N(CH3)2_ads + NH3_ads → HN(CH3)2_ads + NH2_ads over W(110) by harmonic transition-state theory on optB88-vdW//rev-vdW-DF2 (remark: the same calculation in rev-vdW-DF2 missed its lab check on barriers) => log10 of the site-normalized forward rate constant in s⁻¹ at unit coverages, 200 °C 5.6, log10 of the site-normalized forward rate constant in s⁻¹ at unit coverages, 300 °C 6.7, log10 of the site-normalized forward rate constant in s⁻¹ at unit coverages, 400 °C 7.5, common logarithm of the rate constant of the back reaction in s⁻¹ per site, at 300 °C and unit coverages 6.4
(111) surface of iridium with 25% of its fcc hollows occupied by oxygen in a 2×2 superstructure, C atom (bonded to 3 H and N; one of 8 alike) of intact adsorbed Sn(NMe2)4, adsorption density 0.98 nm⁻² by PBEsol ΔSCF on r²SCAN+rVV10 geometries (remark: not checked against measurements; partly dissociated, with a bond stretched by over 18%) => ΔBE(C 1s) relative to C bound to 3 H and N in TDMASn vapor after adding the pre-adsorption work function φ -0.89 eV
ClF3 adsorption on Si(100)-2×1 with a single H on each atom of every dimer, coverage 0.85 × 10¹⁴ cm⁻², molecular state by HSE06-D3//r²SCAN+rVV10 (remark: not checked against measurements; at best metastable, as a reacted form is lower in r2SCAN+rVV10) => E_ads (negative for stable adsorption) -0.24 eV
NiAl(110), Al/Ni-terminated: cyclo[CH2CH2CH2CH2CH2]* → cyclo[CH2CH2CH2CH2CH]* + H* by harmonic transition-state theory on r²SCAN+rVV10//rev-vdW-DF2 (remark: the same calculation in rev-vdW-DF2 missed its lab check on barriers) => log10(kf/s⁻¹) at 200 °C 0.3, log10(kf/s⁻¹) at 300 °C 2.3, log10(kf/s⁻¹) at 400 °C 3.8, common logarithm of the rate constant of the back reaction in s⁻¹ per site, at 300 °C and unit coverages 7.7, log10 of the fraction of gas-phase collisions with the surface that lead to reaction at 300 °C -9.8
the aqueous cleavage of the Si-Si bond of Si(SiH3)(PH2)(OH)-SiH3 (a cluster model of silicon with phosphorus) by HF2⁻, 3 further explicit waters, etchant at 1 mol/L, associative path by DLPNO-CCSD(T)/CBS//B3LYP-D4 plus ωB97M-V/SMD solvation (remark: this method missed its lab check) => Gibbs free energy of the reactant complex relative to the separated reactants at 25 °C 21.0 kJ/mol, ΔG(separated reactants → TS1) for Si-F formation with 2 H transfers at 25 °C 61.0 kJ/mol, relative Gibbs energy of the intermediate adduct (25 °C, separated reactants taken as zero) 40.3 kJ/mol, Gibbs free energy change from the separate reactants to transition state 2 (Si–Si bond rupture with 3 H transfers) at 25 °C 80.9 kJ/mol, relative Gibbs energy of the post-reaction complex (25 °C, separated reactants as zero) -92.2 kJ/mol
rutile germanium oxide, N replacing O next to a H interstitial, charge +1, spin 1/2, about Cs symmetry, nucleus: H with 1 O at 0.99 Å, part of the defect, 2.85 Å from the atom with the most spin by HSE06 => A_iso(¹H) 0.93 MHz, T(¹H) (A∥ = A_iso + 2T) 2.96 MHz, N↑ − N↓ in the atom's Voronoi cell 0.000 electrons
Al adatom on Al/Y-terminated D019 Al3Y(0001), unreconstructed surface by r²SCAN + transition-state theory with r²SCAN vibrations (remark: this method missed its lab check on pure metals' adatoms; this ideal face wouldn't be stable in equilibrium) => log₁₀(Dd / cm² s⁻¹) at 300 °C -8.4
the gas-phase dissociative ionization e⁻ + NiF(acac) → Ni(acac) + F⁺ + 2 e⁻, acac: acetylacetonato by B2GP-PLYP-D3(BJ)//ωB97X-D3(BJ) (remark: not checked against measurements) => thermochemical threshold at 0 K 21.55 eV
gas-phase reaction e + Mo(CO)5 → CO⁺ + Mo(CO)4 + 2e by B2GP-PLYP-D3(BJ)//ωB97X-D3(BJ) (remark: not checked against measurements) => thermochemical threshold at 0 K 15.70 eV
(110) surface of molybdenum with a 2×1 superstructure of oxygen in threefold hollows at half-monolayer coverage, surface Mo atom (bonded to O and 10 Mo, and to O of the adsorbate; 1.1 Å below the adsorbate-free surface's top heavy atom) beside reacted acetylacetone (enol) (split into C5H7O2 (on Mo) and H (on Mo)), adsorption density 0.89 nm⁻² by PBEsol ΔSCF on r²SCAN+rVV10 geometries (remark: its lab check passed, but had no case like this; other products may be lower) => BE(Mo 3d5/2) relative to the Fermi edge with single-line experimental calibration 228.11 eV, Mo 3d5/2 BE shift from the substrate signal 0.21 eV
Ti3SiC2 (P63/mmc), Co migration by the interstitial mechanism by HSE06 on r²SCAN geometries (remark: not checked against measurements; a hybrid on so coarse a k-mesh is unreliable in a metal) => in-plane migration barrier, (001) plane 0.67 eV
wz-GaN with a cation-site B concentration of 20.8%, relaxed lattice parameters and positions (zero stress), one Ga38B10N48 SQS, no configurational averaging by PBEsol (remark: not checked against measurements) => open-circuit LA velocity along c, vL^D 8.07 km/s
3C-gallium(III) phosphide, Ge replacing Ga by DD-RSH-CAM => nearest-neighbour Ge–P distance, charge state +1 2.34 Å, magnitude of the Ge displacement from its lattice site for defect charge +1 0.01 Å, nearest-neighbour Ge–P distance, charge state 0 2.38 Å, magnitude of the Ge displacement from its lattice site for defect charge 0 0.11 Å, nearest-neighbour Ge–P distance, charge state -1 2.41 Å, magnitude of the Ge displacement from its lattice site for defect charge -1 0.55 Å
non-crystalline SiO2 carrying 4.1 OH per nm² of surface, Si atom (in Cl3Si; bonded to 3 Cl, and to O of the surface) of the adsorbed product of the step O-H* + Si(nPr)Cl3 → O-SiCl3* + C3H8, adsorption density 0.69 nm⁻² by r²SCAN ΔSCF on r²SCAN+rVV10 geometries (remark: its lab check passed, but had no case like this; one small patch, and a learned potential made the glass; the surface is metastable, as it has a lower form; the product may have lower forms) => Si 2p3/2 core-electron binding energy (CEBE) from the adsorbate-free substrate's vacuum level on a scale anchored to one measured line 109.60 eV, Si 2p3/2 BE shift from the substrate signal 0.74 eV, initial-state term of ΔEB(Si 2p3/2) relative to the substrate line 1.01 eV, final-state relaxation term in BE(Si 2p3/2) − BE(substrate Si 2p3/2) -0.27 eV
adsorbate-free monoclinic ZrO2(-111), reaction SiMe3(NMe2) → SiMe3* + NMe2* (dissociative adsorption), lateral cell area of 1.33 nm² by rev-vdW-DF2//r²SCAN+rVV10 (remark: not checked against measurements) => binding energy before reaction (negative if bound) -1.12 eV, reaction energy from separated reactants to product -0.71 eV, energy of the product at the best site found, relative to the separated reactants -1.48 eV
hydrogen interstitial close to the amorphous SiO2/amorphous InGaZnO4 interface, 1.5 Å into the amorphous SiO2 from interface 1, bonded to 1 O in charge +1 and to 1 In + 1 Zn in charge -1, EF at the VBM of amorphous InGaZnO4, vs. H2 molecules by HSE06 (remark: one site in one model; not checked against measurements) => formation energy, charge state +1 -3.99 eV